Within SevenNet-l3i5 (machine-learned potential), the neutral O_i defect in Sn3Si4C3 [P1, No. 1] (vs. pure elements, 30 atoms/cell) is found to have a formation energy E_f of -2.99 eV.
Within SevenNet-0 (machine-learned potential), the neutral V_Sn defect (site 6 of 6) in ordered Sn0.375Ge0.5625Si0.0625 [Cm, No. 8] (vs. pure elements, 32 atoms/cell) (remark: doubtful: a label or description may not fit the structure that was computed) is found to have a formation energy E_f of 0.65 eV.
A neutral Ga-on-Sb antisite in Ga2SbBi [P-4m2] (32-atom cell, from the pure elements) was studied in r²SCAN+D3(BJ) (remark: doubtful: it includes the strain energy of another functional's geometry), where its formation energy E_f equals 0.75 eV.
Within MACE-MPA-0 (machine-learned potential), the neutral V_Sn defect (5-fold site) in Ba2SrPd4Sn3 [P-4m2, No. 115] (vs. pure elements, 30 atoms/cell) is found to have a formation energy E_f of 2.31 eV.
The neutral V_Ge defect (site 6 of 7) in Ge13C [I-4m2, No. 119] (28-atom supercell, C-rich conditions) was studied in BEEF-vdW (remark: doubtful: it includes the strain energy of another functional's geometry), where its formation energy E_f equals 1.90 eV.
Within DFT-LDA, the neutral V_Sb defect (site 5 of 7) in In2Al6AsSb7 [P3m1, No. 156] (vs. pure elements, 48 atoms/cell) (remark: doubtful: it includes the strain energy of another functional's geometry) is found to have a formation energy E_f of 3.97 eV.
Within r²SCAN+SOC, the neutral V_Ag defect (site 1 of 2) in PdAu12Ag3 [P4/mmm, No. 123] (vs. pure elements, 32 atoms/cell) (remark: doubtful: it includes the strain energy of another functional's geometry) is found to have a formation energy E_f of 0.67 eV.
The neutral V_Ga defect (site 2 of 2) in ordered In0.2Ga0.8N [Imm2, No. 44] (vs. pure elements, 30 atoms/cell) was studied in HSE06 hybrid DFT (remark: doubtful: it includes the strain energy of another functional's geometry), where its formation energy E_f equals 7.76 eV.
Within MACE-MPA-0 (machine-learned potential), a neutral O vacancy in NaLuPd6O8 [Pm-3] (32-atom cell, from the pure elements) is found to have a formation energy E_f of 3.05 eV.
Within DFT (PBEsol), the neutral Nb_i defect in Cs5Nb2S4Br9 [Immm, No. 71] (vs. pure elements, 40 atoms/cell) is found to have a formation energy E_f of 0.53 eV.
A neutral Ag vacancy in Pd5AuAg2 [Pbam] (32-atom cell, from the pure elements) was studied in HSE06 hybrid DFT (remark: doubtful: it includes the strain energy of another functional's geometry), where its formation energy E_f equals 1.61 eV.
The neutral Y_Al defect in MgY2Al [P4/mmm, No. 123] (vs. pure elements, 32 atoms/cell) was studied in r2SCAN meta-GGA, where its formation energy E_f equals 1.86 eV.
The neutral N_As defect in B3NPAs [Cm, No. 8] (vs. pure elements, 24 atoms/cell) was studied in r²SCAN+rVV10 (remark: doubtful: it includes the strain energy of another functional's geometry), where its formation energy E_f equals -0.66 eV.
Within MACE-MPA-0 (machine-learned potential), the neutral Ru_Ti defect (site 3 of 3) in Ti3Ta2NbRu6 [I4mm, No. 107] (vs. pure elements, 24 atoms/cell) (remark: doubtful) is found to have a formation energy E_f of 1.93 eV.
The neutral Pd_Zr defect in ZrIr2Pd [P4/mmm, No. 123] (vs. pure elements, 32 atoms/cell) was studied in r²SCAN+SOC, where its formation energy E_f equals 4.30 eV.
Within HSE06 hybrid DFT, a neutral Sn-on-Ni antisite (next to 10 Ni and 2 Sn) in Ni5Sn [R32] (24-atom cell, Ni-rich) (remark: doubtful: it includes the strain energy of another functional's geometry) is found to have a formation energy E_f of -0.11 eV.
Within rev-vdW-DF2, the neutral V_Ge defect (site 3 of 3) in Sn2Ge3SeTe4 [Cm, No. 8] (vs. pure elements, 30 atoms/cell) (remark: doubtful: it includes the strain energy of another functional's geometry) is found to have a formation energy E_f of 0.59 eV.
The neutral V_Hf defect in ordered Hf0.25Ti0.75Si [Pmc2_1, No. 26] (vs. pure elements, 32 atoms/cell) was studied in DFT (PBEsol), where its formation energy E_f equals 3.53 eV.
The neutral O_i defect in ordered Ba0.75Ca0.25Te [Cmmm, No. 65] (vs. pure elements, 32 atoms/cell) was studied in BEEF-vdW (remark: doubtful: it includes the strain energy of another functional's geometry), where its formation energy E_f equals -1.51 eV.
The neutral V_Ba defect in KBaSb [P31m, No. 157] (vs. pure elements, 27 atoms/cell) was studied in r2SCAN meta-GGA, where its formation energy E_f equals 3.12 eV.
Within r²SCAN+SOC, the neutral V_Hf defect (site 2 of 3) in Hf3Zr2CN4 [R3m, No. 160] (vs. pure elements, 30 atoms/cell) (remark: doubtful: it includes the strain energy of another functional's geometry) is found to have a formation energy E_f of 4.58 eV.
The neutral V_O defect (site 4 of 4) in Mn2CuAs2O8 [P-1, No. 2] (vs. pure elements, 26 atoms/cell) was studied in HSE06 hybrid DFT (remark: doubtful: it includes the strain energy of another functional's geometry), where its formation energy E_f equals 2.62 eV.
The neutral V_Ca defect (14-fold site) in Ca3Mg7Ag4 [C2/m, No. 12] (vs. pure elements, 42 atoms/cell) was studied in HSE06 hybrid DFT (remark: doubtful: it includes the strain energy of another functional's geometry), where its formation energy E_f equals 1.77 eV.
The neutral In_Sc defect (site 2 of 2) in Sc2InN3 [C2/c, No. 15] (vs. pure elements, 36 atoms/cell) was studied in DFT (PBEsol), where its formation energy E_f equals 4.60 eV.
Within PET-OMat-S (machine-learned potential), a neutral Ag-on-Pd antisite (next to 6 Ag and 6 Pd) in Pd5Ag4 [I4/mmm] (27-atom cell, Ag-rich) is found to have a formation energy E_f of -0.17 eV.
Within DFT-LDA, the neutral Cu_i defect in ScCu6O8 [Fm-3m, No. 225] (vs. pure elements, 60 atoms/cell) (remark: doubtful: it includes the strain energy of another functional's geometry) is found to have a formation energy E_f of 1.95 eV.
Within r2SCAN meta-GGA, the neutral V_Mn defect (14-fold site) in Mn6BGe2 [P-62m, No. 189] (vs. pure elements, 27 atoms/cell) is found to have a formation energy E_f of 2.11 eV.
A neutral Cu vacancy (site 6 of 7) in MnCu14Zn [Amm2] (48-atom cell, from the pure elements) was studied in MACE-MPA-0 (machine-learned potential), where its formation energy E_f equals 1.11 eV.
Within r²SCAN+D3(BJ), the neutral V_Na defect (6-fold site) in Na3InP2O8 [C2/m, No. 12] (vs. pure elements, 42 atoms/cell) (remark: doubtful: it includes the strain energy of another functional's geometry) is found to have a formation energy E_f of 5.41 eV.
Within PET-OMat-S (machine-learned potential), the neutral Li_i defect in Sc2FeS4 [I4_1/amd, No. 141] (vs. pure elements, 28 atoms/cell) is found to have a formation energy E_f of -1.53 eV.
Within r2SCAN meta-GGA, a neutral P interstitial in InGaAl2P4 [I-4] (32-atom cell, from the pure elements) is found to have a formation energy E_f of 3.53 eV.
Within HSE06 hybrid DFT, the neutral Mg_In defect in Mg9In4 [I4/m, No. 87] (39-atom supercell, Mg-rich conditions) (remark: doubtful: it includes the strain energy of another functional's geometry) is found to have a formation energy E_f of 0.03 eV.